Calculated properties

Within SevenNet-l3i5 (machine-learned potential), cubic SrZrO3 [Pm-3m] is found to have a longitudinal speed of sound in a polycrystal of 7.263 km/s, a transverse speed of sound in a polycrystal of 4.107 km/s and an elastic Debye temperature of 554.1 K.
Within r2SCAN, an atomically thin sheet of ordered Hf0.5Zr0.5S2 (in-plane strain: +6%, biaxial) is found to have an energy relative to the unstrained cell of 77.33 meV/atom and a mean in-plane stress, positive in tension of 4.778 N/m.
HfVS4 [P-6m2] (-0.8% isotropic strain within the (0001) plane) was studied in LDA, where its net moment equals 0.11 μB/atom.
Within PBEsol, RuCoNiSi6 [P3m1] is found to have a volume of 13.5 Å³/atom.
MnSn3Te4 [Pm-3m] was studied in r2SCAN, where its calculated band gap equals 0.00 eV.
cubic RbPbCl3 (at 1 GPa) was studied in PW91, where its calculated band gap equals 1.91 eV.
BiSbTe3 [P3m1] (+3% strain applied along the [11-20] axis) was studied in rev-vdW-DF2, where its volume equals 34.0 Å³/atom.
An atomically thin sheet of GeS was studied in PBE (remark: doubtful: it relaxed to a cell whose proportions differ from the given one's by over 8%), where its electron affinity equals 3.46 eV.
ScSbSe2Te [R3m] was studied in LDA, where its mean electron mass equals 0.49 m_e.
Within HSE06@PBE, HfCl4 [P2/c] is found to have a calculated smallest direct gap of 5.500 eV.
Within PBE, β-Ag8SnSe6 (applied [010]–[001] shear of +5.4%) is found to have a mean distance to the nearest neighbour of 2.607 Å, a shortest distance from Ag to its first shell of neighbours of 2.557 Å and a longest distance from Ag to its first shell of neighbours of 3.750 Å.
Within AM05, BaZrO3 [P4mm] (at 8 GPa) is found to have a lowest optical phonon at the zone centre (negative if imaginary) of 121.4 cm⁻¹.
Within PBE, Co2OS [P-4m2] (spins ferromagnetic) is found to have a density of states within about 0.4 eV of the Fermi level of 1.057 states/eV per atom, a spin polarisation near the Fermi level of -60.99 % and a largest spin moment on one atom of 0.898 μB.
Within PBEsol, ordered Hf0.75Ti0.25O2 [P-4m2] is found to have a lowest optical phonon at the zone centre (negative if imaginary) of -162.2 cm⁻¹ and a mean electronic relative permittivity of 5.963.
ordered Hf0.5Zr0.5O2 [P-4m2] was studied in GW (G0W0 from LDA), where its calculated band gap equals 6.05 eV.
Within PET-OMat-S (machine-learned potential), Ba2Pd4PSb3 [P4mm] is found to have a lowest optical phonon at the zone centre (negative if imaginary) of 38.54 cm⁻¹.